Simulation summary

With DFT-HSE06, we obtain for K₂SnHfSe₄ in P1̄ (remark: doubtful: it includes the strain energy of another functional's geometry) an energy relative to the P2/m ordering with 46% unlike pairs of 149.6 meV per atom.